Crystal	Space group	System	Functional	Remark	Result	experiment
GaAlB<sub>2</sub>N<sub>4</sub>	Pm	-	SevenNet-0 (machine-learned potential)	without LO-TO splitting	maximum zone-center phonon frequency (no LO-TO splitting) 949 1/cm	-
blue gold (AuIn<sub>2</sub>)	-	-	r2SCAN meta-GGA	-	lattice parameter a 6.581 angstrom; density 9.942 g/cc; average distance from each atom to its closest neighbor 2.850 angstrom; mean nearest-neighbour (NN) distance of gold for a coordination number of 8 2.850 angstrom	a = 6.502 Å (fluorite), density = 10.3 g/cm³
MgHg3Te4	R3m	-	r2SCAN meta-GGA	-	E<sub>f</sub> -0.4 eV per atom	-
BaCaCuAl	R3m	lattice parameters set to BaCaCuGa values	r2SCAN meta-GGA	-	in-plane ρ<sub>0</sub> × λ (⊥ c) 23.09 10⁻¹⁶ Ω m²; ρλ figure of merit for c-axis transport 27.06 10⁻¹⁶ Ω m²	-
D03-ordered Fe<sub>3</sub>Al	-	+2% biaxial strain parallel to (001), zero out-of-plane strain	MEAM (force field)	without LO-TO splitting	maximum zone-center phonon frequency (no LO-TO splitting) 328 1/cm	-
Tl<sub>2</sub>CdF<sub>4</sub>	I4/mmm	-	HSE06 hybrid DFT	-	volume 20 Å³/atom	-
BaMg4GeSi2	P4/mmm	-	DFT (PBEsol)	doubtful	e-ph resistivity at 300 K (I ∥ ab) 57.97 μΩ-cm; phonon-limited resistivity along the c axis at 300 K 111.7 μΩ-cm; λ 0.219; electron mean free path at 300 K 10.47 nm	-
Ge<sub>3</sub>Pb<sub>3</sub>C<sub>2</sub>	Pmm2	-	HSE06 hybrid DFT	without LO-TO splitting	maximum zone-center phonon frequency (no LO-TO splitting) 689 1/cm	-
IrPt<sub>2</sub>Cu	Pmmm	-	HSE06 hybrid DFT	-	lowest zone-centre optic mode frequency (negative when imaginary) 103.0 1/cm	-
B5N2P2As	I-4m2	-	HSE06 hybrid DFT	-	lattice parameter a 2.989 angstrom; lattice parameter c 21.26 angstrom; density 3.827 g/cc; average distance from each atom to its closest neighbor 1.793 angstrom; smallest first-neighbour distance of arsenic 1.975 angstrom; longest As bond length in the first coordination shell 1.975 angstrom	-
GaAlO<sub>2</sub>	R-3m	-	r2SCAN meta-GGA	-	DOS within ~0.2 eV of E<sub>F</sub> 0.008 states/eV per atom	-
VIr2Zn	P4/mmm	at 2 GPa	PBEsol+DMFT	-	largest persistent d-electron local moment in the paramagnet 0.271 μB; largest equal-time local magnetic moment of any d shell 1.802 μB; effective mass enhancement 1.189	-